DFT results

rev-vdW-DF2 predicts that the band of the Ru-C stretch of CH bonded to two C and Ru (mixed with the skeletal bend at C bonded to three C and Ru; skeletal bend at Ru bonded to five C and two O; one mode per cell) at the reacting site after the step O-H* + Ru(EtCp)(dmpd) → O-Ru(dmpd)* + EtCpH (dmpd = 2,4-dimethylpentadienyl) on α-cristobalite SiO2(101) slab bearing 4.9 single silanols (≡Si-OH) per square nanometer of surface (1.6 nm² per periodic cell) (remark: such values missed their lab check in r2SCAN+rVV10; the product may have lower forms) has a harmonic frequency of 446 cm⁻¹.